DFT results

Compound & Space group & System & Method & Remark & Result \\
\hline
ScNb4Fe5 & P4/mmm, No. 123 & - & DFT-r2SCAN & - & near-Fermi-level density of states (DOS, window half-width ≈ 0.2 eV) 0.690 states/eV per atom; spin polarization near the Fermi level 54.60 %; maximum local spin moment 1.649 μB \\
AlMo5 & Cmmm, No. 65 & - & TM & - & near-Fermi-level density of states (DOS, window half-width ≈ 0.2 eV) 0.827 states/eV per atom \\
CoNiPt2 & P-6m2, No. 187 & - & DFT (LDA) & - & near-Fermi-level density of states (DOS, window half-width ≈ 0.2 eV) 1.282 states/eV per atom; spin polarization near the Fermi level -68.97 %; maximum local spin moment 1.949 μB \\
Ti4PtGa & I422 & - & DFT-PBEsol & - & near-Fermi-level density of states (DOS, window half-width ≈ 0.2 eV) 1.282 states/eV per atom \\
Pd2MnGa & Fm-3m, No. 225 & at the lattice parameters of Co2MnGa & DFT (LDA) & - & near-Fermi-level density of states (DOS, window half-width ≈ 0.2 eV) 0.508 states/eV per atom; average v_F 5.086 10⁵ m/s; spin polarization near the Fermi level -30.85 %; maximum local spin moment 3.326 μB \\
WV4 & I4/m & -1% biaxial strain in the (001) plane & DFT-PBEsol & - & near-Fermi-level density of states (DOS, window half-width ≈ 0.2 eV) 1.377 states/eV per atom; E(ε) − E(0) 3.166 meV per atom; average in-plane normal stress (+ tensile, − compressive) -3.637 GPa \\
MoSiO2 & P3m1 & - & r2SCAN+rVV10 & - & near-Fermi-level density of states (DOS, window half-width ≈ 0.2 eV) 0.300 states/eV per atom; average v_F 5.878 10⁵ m/s \\
VMnGaC & P-3m1, No. 164 & - & DFT-r2SCAN & - & near-Fermi-level density of states (DOS, window half-width ≈ 0.2 eV) 0.458 states/eV per atom; spin polarization near the Fermi level -31.55 %; maximum local spin moment 2.522 μB \\
PbRhF6 & R-3m, No. 166 & - & DFT (LDA) & doubtful: the smearing may have much effect on the result & near-Fermi-level density of states (DOS, window half-width ≈ 0.2 eV) 0.813 states/eV per atom; spin polarization near the Fermi level -66.39 %; maximum local spin moment 0.496 μB \\
Zr4PSe5 & C2/m, No. 12 & +1.6% isotropic strain within the (001) plane & DFT (LDA) & - & near-Fermi-level density of states (DOS, window half-width ≈ 0.2 eV) 0.372 states/eV per atom \\
Mg4NiPdGe2 & P-6m2, No. 187 & at the lattice parameters of Mg4PtPdGe2 & DFT-PBEsol & - & near-Fermi-level density of states (DOS, window half-width ≈ 0.2 eV) 0.278 states/eV per atom \\
Nb6AlPb & Pm-3, No. 200 & - & HSE03 & - & near-Fermi-level density of states (DOS, window half-width ≈ 0.2 eV) 1.098 states/eV per atom \\
NbCo2Pt & P4/mmm, No. 123 & - & DFT-r2SCAN & - & near-Fermi-level density of states (DOS, window half-width ≈ 0.2 eV) 0.324 states/eV per atom; average v_F 3.692 10⁵ m/s; spin polarization near the Fermi level -45.50 %; isotropic shear modulus μ (Hill approximation) 139.1 GPa; E_Hill 350.9 GPa; elastic stiffness constant C11 401.7 GPa \\
Sc4PdPt2Ga & R-3m, No. 166 & - & optB88-vdW & - & near-Fermi-level density of states (DOS, window half-width ≈ 0.2 eV) 0.612 states/eV per atom \\
Lu2FeIn & P4/mmm, No. 123 & at the lattice parameters of Sc2FeIn & AM05 & - & near-Fermi-level density of states (DOS, window half-width ≈ 0.2 eV) 0.486 states/eV per atom; average v_F 4.139 10⁵ m/s \\
Sc4RuNi & I422, No. 97 & under 4 GPa pressure & DFT-r2SCAN & - & near-Fermi-level density of states (DOS, window half-width ≈ 0.2 eV) 1.013 states/eV per atom; isotropic shear modulus μ (Hill approximation) 24.16 GPa; E_Hill 67.49 GPa; elastic stiffness constant C11 157.2 GPa; elastic stiffness constant C12 110.4 GPa; elastic stiffness constant C13 64.17 GPa \\
B2 RhAl & Pm-3m, No. 221 & +1.5% isotropic strain within the (001) plane & DFT-HSE06 & - & near-Fermi-level density of states (DOS, window half-width ≈ 0.2 eV) 0.186 states/eV per atom; average v_F 7.874 10⁵ m/s \\
Fe2Au6Ag & C2/m, No. 12 & - & DFT (LDA) & - & near-Fermi-level density of states (DOS, window half-width ≈ 0.2 eV) 1.018 states/eV per atom; spin polarization near the Fermi level -71.51 %; maximum local spin moment 2.918 μB \\
LaZn2SbAs & P4/nmm, No. 129 & - & r2SCAN+SOC & - & near-Fermi-level density of states (DOS, window half-width ≈ 0.2 eV) 0.343 states/eV per atom \\
IrAu7 & Fm-3m, No. 225 & - & DFT (LDA) & - & near-Fermi-level density of states (DOS, window half-width ≈ 0.2 eV) 0.555 states/eV per atom \\
CrMoAs2 & Pmc21, No. 26 & under 12 GPa pressure & DFT (LDA) & - & near-Fermi-level density of states (DOS, window half-width ≈ 0.2 eV) 0.793 states/eV per atom \\
FePdP & P4/nmm & - & HSE12s & - & near-Fermi-level density of states (DOS, window half-width ≈ 0.2 eV) 0.316 states/eV per atom; spin polarization near the Fermi level 25.64 %; maximum local spin moment 2.589 μB \\
ZrMoS2Te2 & P-6m2, No. 187 & - & rev-vdW-DF2 & - & near-Fermi-level density of states (DOS, window half-width ≈ 0.2 eV) 0.622 states/eV per atom \\
MoRu & R-3m, No. 166 & at the lattice parameters of MoAg & DFT-r2SCAN & - & near-Fermi-level density of states (DOS, window half-width ≈ 0.2 eV) 1.196 states/eV per atom; average v_F 4.558 10⁵ m/s \\